Task: estimate the r2SCAN result for SrCaCd4Sb4 (C2/m).
Answer: energy of mixing from CaCd2Sb2 and SrCd2Sb2 in the P-3m1 structure 3.616 meV/atom